Computed values

Calculations on the O atom (of those within 4 Å) whose 1s level changes most at interstitial H (charge -1) in amorphous phase of In-Ga-Zn-O with 2:3:1 cation stoichiometry with r2SCAN meta-GGA (remark: such values missed their lab check; a learned potential made the glass; some sites include a lasting rearrangement of the glass; most sites probably have a lower form) yield a site-averaged magnitude of C_Q for ¹⁷O (8 sites) of 4.27 MHz, an unsigned ¹⁷O QCC (C_Q), min. over 8 sites of 2.54 MHz, a greatest magnitude of C_Q = e²qQ/h for ¹⁷O among 8 sites of 6.54 MHz and a 1σ width of the distribution of oxygen-17 quadrupolar coupling (C_Q) magnitudes over 8 sites of 1.16 MHz.
Calculations on a hydroxyl's O at interstitial H (charge +1) in low-density non-crystalline InGaZnO4 (mass density 4.75 g/cm³) with HSE06 on r2SCAN geometries (remark: such values missed their lab check; a learned potential made the glass; some sites aren't minima in HSE06; some sites include a lasting rearrangement of the glass) yield a site-averaged magnitude of C_Q for ¹⁷O (32 sites) of 5.93 MHz, an unsigned ¹⁷O QCC (C_Q), min. over 32 sites of 3.72 MHz, a greatest magnitude of C_Q = e²qQ/h for ¹⁷O among 32 sites of 8.00 MHz, a 1σ width of the distribution of oxygen-17 quadrupolar coupling (C_Q) magnitudes over 32 sites of 1.10 MHz, a mean magnitude of the ¹⁷O quadrupolar coupling constant C_Q over the 4 sites coordinated by 1 Ga and 1 Zn of 6.57 MHz and a size of the quadrupole coupling C_Q of ¹⁷O (mean over the 4 sites where it's bonded to 2 In) of 6.79 MHz.
With LAK on r2SCAN geometries, we obtain for the O atom (of those within 4 Å) whose 1s level changes most at an O vacancy holding one H (charge +1) in amorphous phase of In-Ga-Zn-O with 2:1:1 cation stoichiometry (remark: such values missed their lab check; a learned potential made the glass; some sites include a lasting rearrangement of the glass) a site-averaged magnitude of C_Q for ¹⁷O (20 sites) of 2.89 MHz, an unsigned ¹⁷O QCC (C_Q), min. over 20 sites of 0.56 MHz, a greatest magnitude of C_Q = e²qQ/h for ¹⁷O among 20 sites of 5.73 MHz, a 1σ width of the distribution of oxygen-17 quadrupolar coupling (C_Q) magnitudes over 20 sites of 1.33 MHz, a size of the quadrupole coupling C_Q of ¹⁷O (mean over the 4 sites where it's bonded to 2 In, 1 Ga and 1 Zn) of 2.60 MHz and a mean magnitude of the ¹⁷O quadrupolar coupling constant C_Q over the 3 sites coordinated by 2 In and 2 Zn of 1.39 MHz.
Calculations on the O atom (of those within 4 Å) whose 1s level changes most at an O vacancy (charge +2) in amorphous In-Ga oxide (In:Ga = 1:5) with r2SCAN meta-GGA (remark: such values missed their lab check; a learned potential made the glass; some sites aren't minima in HSE06; some sites include a lasting rearrangement of the glass) yield a site-averaged magnitude of C_Q for ¹⁷O (8 sites) of 5.23 MHz, an unsigned ¹⁷O QCC (C_Q), min. over 8 sites of 2.90 MHz, a greatest magnitude of C_Q = e²qQ/h for ¹⁷O among 8 sites of 7.01 MHz and a 1σ width of the distribution of oxygen-17 quadrupolar coupling (C_Q) magnitudes over 8 sites of 1.54 MHz.
Calculations on the O atom (of those within 4 Å) whose 1s level changes most at an O vacancy (charge 0) in amorphous oxide of In and Zn in the atomic ratio 5:1 with HSE06 on r2SCAN geometries (remark: such values missed their lab check; a learned potential made the glass; most sites may ionize in a larger cell; some sites aren't minima in HSE06; some sites include a lasting rearrangement of the glass) yield a site-averaged magnitude of C_Q for ¹⁷O (6 sites) of 4.11 MHz, an unsigned ¹⁷O QCC (C_Q), min. over 6 sites of 0.60 MHz, a greatest magnitude of C_Q = e²qQ/h for ¹⁷O among 6 sites of 5.80 MHz and a 1σ width of the distribution of oxygen-17 quadrupolar coupling (C_Q) magnitudes over 6 sites of 1.95 MHz.
Calculations on the O atom (of those within 4 Å) whose 1s level changes most at an O vacancy holding two H (charge 0) in amorphous phase of In-Ga-Zn-O with 4:2:3 cation stoichiometry with HSE06 on r2SCAN geometries (remark: such values missed their lab check; a learned potential made the glass) yield a site-averaged magnitude of C_Q for ¹⁷O (5 sites) of 3.42 MHz, an unsigned ¹⁷O QCC (C_Q), min. over 5 sites of 1.69 MHz, a greatest magnitude of C_Q = e²qQ/h for ¹⁷O among 5 sites of 5.65 MHz and a 1σ width of the distribution of oxygen-17 quadrupolar coupling (C_Q) magnitudes over 5 sites of 1.83 MHz.
With HSE06 on r2SCAN geometries, we obtain for the O atom (of those within 4 Å) whose 1s level changes most at interstitial H (charge -1) in amorphous In-Ga-Zn oxide (In:Ga:Zn = 5:1:6) (remark: such values missed their lab check; a learned potential made the glass; some sites include a lasting rearrangement of the glass; most sites probably have a lower form) a site-averaged magnitude of C_Q for ¹⁷O (16 sites) of 3.20 MHz, an unsigned ¹⁷O QCC (C_Q), min. over 16 sites of 1.14 MHz, a greatest magnitude of C_Q = e²qQ/h for ¹⁷O among 16 sites of 5.81 MHz, a 1σ width of the distribution of oxygen-17 quadrupolar coupling (C_Q) magnitudes over 16 sites of 1.36 MHz, a mean magnitude of the ¹⁷O quadrupolar coupling constant C_Q over the 3 sites coordinated by 2 In and 2 Zn of 2.82 MHz and a mean magnitude of the ¹⁷O quadrupolar coupling constant C_Q over the 3 sites coordinated by 1 In and 3 Zn of 3.11 MHz.
With r2SCAN meta-GGA, we obtain for the O atom (of those within 4 Å) whose 1s level changes most at an O vacancy (charge 0) in amorphous oxide of Ga and Zn in the atomic ratio 5:1 (remark: such values missed their lab check; a learned potential made the glass) a site-averaged magnitude of C_Q for ¹⁷O (7 sites) of 4.61 MHz, an unsigned ¹⁷O QCC (C_Q), min. over 7 sites of 2.29 MHz, a greatest magnitude of C_Q = e²qQ/h for ¹⁷O among 7 sites of 5.61 MHz and a 1σ width of the distribution of oxygen-17 quadrupolar coupling (C_Q) magnitudes over 7 sites of 1.20 MHz.
With LAK on r2SCAN geometries, we obtain for the O atom (of those within 4 Å) whose 1s level changes most at an O vacancy (charge +2) in amorphous phase of In-Ga-Zn-O with 5:1:3 cation stoichiometry (remark: such values missed their lab check; a learned potential made the glass; some sites aren't minima in HSE06; some sites include a lasting rearrangement of the glass) a site-averaged magnitude of C_Q for ¹⁷O (16 sites) of 3.03 MHz, an unsigned ¹⁷O QCC (C_Q), min. over 16 sites of 1.64 MHz, a greatest magnitude of C_Q = e²qQ/h for ¹⁷O among 16 sites of 5.42 MHz, a 1σ width of the distribution of oxygen-17 quadrupolar coupling (C_Q) magnitudes over 16 sites of 1.38 MHz, a mean magnitude of the ¹⁷O quadrupolar coupling constant C_Q over the 3 sites coordinated by 2 In and 2 Zn of 2.20 MHz and a mean magnitude of the ¹⁷O quadrupolar coupling constant C_Q over the 4 sites coordinated by 3 In and 1 Zn of 2.05 MHz.
With HSE06 on r2SCAN geometries, we obtain for the O atom (of those within 4 Å) whose 1s level changes most at an O vacancy (charge 0) in amorphous phase of In-Ga-Zn-O with 1:1:4 cation stoichiometry (remark: such values missed their lab check; a learned potential made the glass; some sites may ionize in a larger cell; some sites include a lasting rearrangement of the glass) a site-averaged magnitude of C_Q for ¹⁷O (16 sites) of 3.15 MHz, an unsigned ¹⁷O QCC (C_Q), min. over 16 sites of 1.31 MHz, a greatest magnitude of C_Q = e²qQ/h for ¹⁷O among 16 sites of 5.67 MHz, a 1σ width of the distribution of oxygen-17 quadrupolar coupling (C_Q) magnitudes over 16 sites of 1.26 MHz, a mean magnitude of the ¹⁷O quadrupolar coupling constant C_Q over the 4 sites coordinated by 1 Ga and 3 Zn of 2.26 MHz and a size of the quadrupole coupling C_Q of ¹⁷O (mean over the 4 sites where it's bonded to 4 Zn) of 2.23 MHz.
With LAK on r2SCAN geometries, we obtain for a hydroxyl's O at interstitial H (charge +1) in amorphous oxide of In and Zn in the atomic ratio 1:1 (remark: such values missed their lab check; a learned potential made the glass; some sites aren't minima in HSE06; most sites include a lasting rearrangement of the glass) a site-averaged magnitude of C_Q for ¹⁷O (15 sites) of 4.79 MHz, an unsigned ¹⁷O QCC (C_Q), min. over 15 sites of 2.12 MHz, a greatest magnitude of C_Q = e²qQ/h for ¹⁷O among 15 sites of 7.21 MHz, a 1σ width of the distribution of oxygen-17 quadrupolar coupling (C_Q) magnitudes over 15 sites of 1.53 MHz, a mean magnitude of the ¹⁷O quadrupolar coupling constant C_Q over the 5 sites coordinated by 2 In and 1 Zn of 4.37 MHz and a size of the quadrupole coupling C_Q of ¹⁷O (mean over the 4 sites where it's bonded to 3 In) of 5.06 MHz.
Calculations on a hydroxyl's O at interstitial H (charge -1; with two electrons trapped on metals) in amorphous oxide of In and Zn in the atomic ratio 1:5 with HSE06 on r2SCAN geometries (remark: such values missed their lab check; a learned potential made the glass; most sites may ionize in a larger cell; some sites include a lasting rearrangement of the glass; most sites are probably less stable than at charge +1) yield a site-averaged magnitude of C_Q for ¹⁷O (8 sites) of 5.23 MHz, an unsigned ¹⁷O QCC (C_Q), min. over 8 sites of 3.13 MHz, a greatest magnitude of C_Q = e²qQ/h for ¹⁷O among 8 sites of 7.04 MHz, a 1σ width of the distribution of oxygen-17 quadrupolar coupling (C_Q) magnitudes over 8 sites of 1.43 MHz, a mean magnitude of the ¹⁷O quadrupolar coupling constant C_Q over the 3 sites coordinated by 1 In and 2 Zn of 5.09 MHz and a size of the quadrupole coupling C_Q of ¹⁷O (mean over the 3 sites where it's bonded to 3 Zn) of 4.49 MHz.
With r2SCAN meta-GGA, we obtain for the O atom (of those within 4 Å) whose 1s level changes most at interstitial H (charge -1) in amorphous Ga2O3 (remark: such values missed their lab check; a learned potential made the glass; some sites aren't minima in HSE06; some sites include a lasting rearrangement of the glass; most sites probably have a lower form) a site-averaged magnitude of C_Q for ¹⁷O (16 sites) of 4.49 MHz, an unsigned ¹⁷O QCC (C_Q), min. over 16 sites of 2.36 MHz, a greatest magnitude of C_Q = e²qQ/h for ¹⁷O among 16 sites of 6.23 MHz and a 1σ width of the distribution of oxygen-17 quadrupolar coupling (C_Q) magnitudes over 16 sites of 1.06 MHz.
With r2SCAN meta-GGA, we obtain for the O atom (of those within 4 Å) whose 1s level changes most at an O vacancy holding two H (charge 0) in amorphous In-Ga-Zn oxide (In:Ga:Zn = 1:2:1) (remark: such values missed their lab check; a learned potential made the glass; some sites include a lasting rearrangement of the glass) a site-averaged magnitude of C_Q for ¹⁷O (4 sites) of 3.44 MHz, an unsigned ¹⁷O QCC (C_Q), min. over 4 sites of 1.95 MHz, a greatest magnitude of C_Q = e²qQ/h for ¹⁷O among 4 sites of 5.06 MHz and a 1σ width of the distribution of oxygen-17 quadrupolar coupling (C_Q) magnitudes over 4 sites of 1.32 MHz.
Calculations on a hydroxyl's O at an O vacancy holding two H (charge +2) in amorphous In-Ga-Zn oxide (In:Ga:Zn = 1:3:6) with LAK on r2SCAN geometries (remark: such values missed their lab check; a learned potential made the glass; some sites aren't minima in HSE06; some sites include a lasting rearrangement of the glass) yield a site-averaged magnitude of C_Q for ¹⁷O (4 sites) of 6.13 MHz, an unsigned ¹⁷O QCC (C_Q), min. over 4 sites of 4.61 MHz, a greatest magnitude of C_Q = e²qQ/h for ¹⁷O among 4 sites of 7.19 MHz and a 1σ width of the distribution of oxygen-17 quadrupolar coupling (C_Q) magnitudes over 4 sites of 1.15 MHz.
With LAK on r2SCAN geometries, we obtain for a hydroxyl's O at interstitial H (charge +1) in amorphous phase of In-Ga-Zn-O with 4:1:1 cation stoichiometry (remark: such values missed their lab check; a learned potential made the glass; some sites aren't minima in HSE06; some sites include a lasting rearrangement of the glass) a size of the quadrupole coupling C_Q of ¹⁷O (mean over the 5 sites where it's bonded to 3 In) of 5.45 MHz.